Simulation summary

With HSE06, we obtain for BeWN2 [P63mc] a calculated band gap of 1.91 eV.
With HSE06, we obtain for SnTeO4F2 [P21/c] a calculated band gap of 2.66 eV.